DFT results

crystal, symmetry, system, method, remark, result
InGaZnO₄, P2/m, "lithium-for-zinc substitution next to a nitrogen-for-oxygen substitution, ordered cations, at the O site with nearest neighbours 2 Ga + 2 Zn (d_avg = 2.03 Å), spin moment 1 μB in the -1 charge state and 0 μB in the -2 charge state", hybrid DFT (HSE06), "the pair isn't bound at some charges; such barriers missed their lab check, and real ones can be far lower", "classical electron-capture energy barrier from the crossing of the configuration-coordinate curves, initial charge -1 0.31 eV; Marcus barrier for electron capture in charge state -1 0.28 eV; non-radiative hole-capture barrier by Marcus theory, starting from charge state -2 0.41 eV"
otherwise clean InN(11-20), -, "reaction OH* → O* + H* (decomposition of an adsorbed fragment; the group's H moves to a surface N atom that is three or more bonds from its site, and its O atom bonds to a surface In atom that is two bonds from its site) at two bonded surface atoms (In-OH and N-H), 1.40 nm² cell", r2SCAN+rVV10, the reference surface relaxed to a lower form, bond distance of the new H-N bond in the product state 1.03 Å; bond distance of the new O-In bond in the product state 2.13 Å
N dangling bond (backed by two Si) near the interface of Si3N4 on GaN(1-100), -, "3.1 Å into the amorphous Si3N4 from interface 1, total charge 0, reaction: N• + H2 → N-H + H", hybrid DFT (HSE06), one path at one site in one model; not checked against measurements, relative energy of the initial state (zero: separated neutral dangling bond and H₂ gas molecule) 0.86 eV; relative energy of the transition state (zero: separated neutral dangling bond and H₂ gas molecule) 1.15 eV; energy of the final state with respect to the neutral dangling bond plus free H₂ 0.22 eV; energy of the separated products relative to the separated reactants 0.09 eV
MgO, Fm-3m, "Ti on Mg's site next to a vacancy of O, charge +1, spin 1/2, about C2v symmetry, nucleus: O with 1 Ti at 2.01 Å and 5 Mg at 2.14 to 2.22 Å, 2.01 Å from the atom with the most spin, mean of 2 alike", PBEsol on HSE06 geometries, -, ¹⁷O A_iso 2.58 MHz; ¹⁷O dipolar hyperfine coupling T (A∥ = a_iso + 2T) -0.56 MHz; ¹⁷O quadrupolar coupling constant C_Q -0.46 MHz; net unpaired spin inside the atomic Voronoi polyhedron -0.006 electrons
wurtzite Zn₀.₆₇Mg₀.₃₃O(0001) capacitor with Ti(0001) electrodes under short-circuit boundary conditions, -, "single-domain film of 8 cation layers, zigzag-chain ordering of the minority cation, hcp Ti coherently strained to the film", RPBE on r2SCAN+rVV10 geometries, "not checked against measurements; an electrode reconstructed; an interface reacted; a band edge is near the Fermi level in r2SCAN+rVV10, so carriers may spill into the film", out-of-plane E-field in the film (negative if depolarizing) 1.3 MV/cm
Al₂O₃/4H-SiC(0001) interface with one nearby C atom replaced by Si, -, "distance 5.8 Å into the 4H-SiC layer from interface 2, 4H-SiC C-face (000-1) / Al₂O₃, site with 4 bonds to Si", HISS, one site in one model; one charge is only metastable; the same calculation in HSE06 missed its lab check, (+2/+1) charge transition level above the VBM of 4H-SiC -0.20 eV
OH-terminated anatase TiO₂(001) (4.7 terminal OH nm⁻²), -, "surface O atom (bonded to Ti, and to Si of the adsorbate; accepting an H bond from O; 0.1 Å above the adsorbate-free surface's top heavy atom) beside the adsorbed product of the step O-H* + SiH2Cl2 → O-SiH2Cl* + HCl, adsorption density 0.78 nm⁻²", r2SCAN on r2SCAN+rVV10 geometries, the real surface's full reconstruction is left out; the product may have lower forms, "atoms-in-molecules (AIM) charge on O in the ground state -1.40 e; Bader charge on core-ionised O, counting the hole's positive charge -0.84 e"
"polar orthorhombic (Pca21) HfO2 with Al on 3.12% of the cation sites, Y on 3.12% of the cation sites and compensating vacancies on 1.56% of the O sites", -, "stress-free, one quasi-random Hf30AlYO63 cell, single domain, axis 1 the long one and 3 along the polarization as counted from fluorite", DFT (r2SCAN), not checked against measurements, C11 334 GPa; C22 397 GPa; C33 397 GPa; C23 129 GPa; C13 96 GPa; C12 131 GPa
polar o-HfO₂ co-doped on the cation sublattice with Sr (6.25%) and Ta (12.5%), -, "cell and ions relaxed to zero stress, single Hf₂₆Ta₄Sr₂O₆₄ SQS cell", r2SCAN+rVV10, -, effective coordination number of Ta 6.4; mean bond length of tantalum atoms 2.040 Å; effective coordination number of Hf 6.6; mean bond length of hafnium atoms 2.129 Å; effective coordination number of Sr 6.9; mean bond length of strontium atoms 2.386 Å
uncoated RuO₂(110) substrate, -, "ordered monolayer of the carboxylic acid C9H18O2 (R-COOH → RCOO* + H*, R = octyl, H* on a surface anion), coverage 3.4 molecules nm⁻², 2 per surface cell", rev-vdW-DF2, "r2SCAN+rVV10's magnetism here may be an artefact; without spin, though the layer may be magnetic", number of gauche dihedrals in the tail chains 0 per cell; average number of molecule–surface bonds 1.5 per molecule; mean O_ads–Ru_surf bond length 2.08 Å
initially bare wurtzite ZnO(10-10) after substituting 2 Br for each of 3.0 O per nm², -, cell area 1.34 nm², HSE06//r2SCAN+rVV10, "a rebuilt layer, which a real surface needn't reach", "vacuum potential energy step change from the unmodified surface, relative to the deep-slab potential 0.48 eV"
cubic ZnS, -, hafnium-for-zinc substitution, DFT (r2SCAN), -, "closest hafnium–sulfur distance, charge state 0 2.46 Å; displacement of Hf from the lattice site in charge state 0 0.02 Å"
"dissociative ionization of the gas-phase tetrahydrofuran adduct SbCl₃·thf by electron impact into Cl⁺, neutral SbCl₂·thf and 2 electrons", -, thf: tetrahydrofuran, PBE0-D3(BJ)//ωB97X-D3(BJ), not checked against measurements, reaction threshold energy from thermochemistry at 0 K 16.39 eV
"h-BN-like AlN with 6.25% Zr and 2.08% compensating vacancies on the cation sublattice, constrained to be planar", -, "wz (0001) in-plane lattice, ε_∥ = 0%, 1 SQS, Al₄₄Zr₃N₄₈", r2SCAN+rVV10, not checked against measurements, a lattice parameter 3.149 Å; unit-cell dimension along the c axis 4.440 Å
"(Zn, Zr)-codoped w-AlN with Zn on 8.33% and Zr on 8.33% of cation sites", -, "(0001) epitaxial film, biaxial strain of -2%, alloy modelled by one Al₄₀Zn₄Zr₄N₄₈ SQS, spatially uniform P reversal passing through hexagonal BN-like layers", DFT (r2SCAN), not checked against measurements, "ferroelectric switching barrier 504.8 meV per formula unit; ΔE(reversed − initial), same dopant site occupancy 4.0 meV per formula unit; switched charge density along c divided by two (P_s) 135.5 μC/cm2"
"4H-SiC(0001), with one OH on each top Si atom", -, "surface O atom (bonded to Si, and to Si of the adsorbate; level with the adsorbate-free surface's top heavy atom) beside the adsorbed product of the step O-H* + SiH3(NiPr2) → O-SiH3* + HNiPr2, coverage 1.02 per nm²", HSE06 ΔSCF on r2SCAN+rVV10 geometries, "its lab check passed, but had no case like this; an idealized termination; the product may have lower forms", "O 1s core ionization energy (relative to the vacuum level of the surface with no adsorbate, calibrated using one experimental peak) 536.41 eV"
Si(110):H (one H per top Si atom) after 4.8 nm⁻² of the H is displaced by I, -, cell area 1.25 nm², r2SCAN+rVV10, -, total number of ruptured back bonds in the cell 0
hydroxylated m-HfO₂(-111) slab with 2.3 singly coordinated and 2.3 bridge-bonded OH groups per nm² of surface, -, "surface Hf atom (bonded to 6 O, and to Cl of the adsorbate; 1.6 Å below the adsorbate-free surface's top heavy atom; one of 2 alike) beside intact adsorbed SOCl2, adsorption density 0.76 nm⁻²", HSE06 ΔSCF on r2SCAN+rVV10 geometries, "its lab check passed, but had no case like this; partly dissociated, with a bond stretched by over 18%; at best metastable, as a reacted form is lower; less sure for a transition metal in a compound", Hf 4f7/2 binding energy shift relative to the substrate peak 0.20 eV
amorphous HfSiO4, -, "reaction Hf-O + H2S → Hf-SH + H-O of one molecule with one Hf-O bond, at one 2 Å bond picked for a low transition state, with the attacked Hf bonded to 6 O, and the leaving O to 1 Si and 1 Hf at an angle of 164° to the bond, in the product", r2SCAN+rVV10, a learned potential made the glass; other bonds change too; the attacked bond doesn't fully break, internuclear distance r between the attacked hafnium and the leaving oxygen 2.40 Å; distance from the molecule-derived S to the attacked Hf site 2.78 Å; interatomic distance between the reacting molecule's S and the migrating H 3.21 Å; O···H distance (leaving atom to transferred atom) 0.98 Å
Ti, P6₃/mmc, "diffusion of interstitial sulfur, highest-D direction, (001) in-plane, exposed to H₂S and H₂ each at 1 bar, Henrian behavior and no compound precipitation assumed", RPBE + harmonic transition-state theory on rescaled r2SCAN geometries and vibrations, "not checked against measurements; beyond the dilute limit, so only a formal value", log10 permeability in atoms/(m·s) at 100 °C 23.1; log10 permeability in atoms/(m·s) at 400 °C 21.8; log10 permeability in atoms/(m·s) at 800 °C 21.2
excess oxygen atom in a-Ru₅₀Zr₅₀, -, "average over simulation cells, zero-point energy not included", DFT (r2SCAN), "not checked against measurements; a most stable site has a host atom moved to another place, and a lower one may have been missed; a learned potential made the glass", "solution energy per atom at the energetically most favourable site, relative to spin-triplet O₂(g) -5.04 eV"
reaction 7/6 [Al(N(CH3)2)3]2(g) + TiI4(g) → TiAl(s) + 4/3 AlI3(g) + 7/2 HN(CH3)2(g) + 7/2 CH3NCH2(g), -, -, rev-vdW-DF2, "this method missed its lab check, putting depositions too far uphill", E_elec(products) − E_elec(reactants) 8.14 eV; reaction free energy at 200 °C with each gas at 1 bar 2.68 eV; reaction free energy at 300 °C with each gas at 1 bar 1.63 eV; reaction free energy at 400 °C with each gas at 1 bar 0.59 eV
α-Al2O3, R-3c, "Ge on Al's site next to Mg on Al's site, charge +1, spin 1/2, about C1 symmetry, nucleus: Mg with 6 O at 1.93 to 2.11 Å, part of the defect, 2.01 Å from the atom with the most spin", hybrid DFT (HSE06), "HSE06, which gave the structure, may spread the hole too far; the sign means little, as η is near 1", ²⁵Mg quadrupolar coupling constant C_Q -6.68 MHz; η_EFG 0.97
gaseous Cr(C6H6)⁺, -, cation of: (benzene)chromium, ωB97M-V//ωB97X-D3(BJ), -, ground-state spin multiplicity (2S + 1) 6